NaAgSe (P4/nmm), -0.75% biaxial strain in the (001) plane by DFT (LDA) -> wavenumber of the lowest-lying optical phonon at the Brillouin zone centre (negative if imaginary) 52.56 cm-1
In2Ga3As2Sb3 (Cm, no. 8) by PET-OMat-S (machine-learned potential) -> wavenumber of the lowest-lying optical phonon at the Brillouin zone centre (negative if imaginary) 37.83 cm-1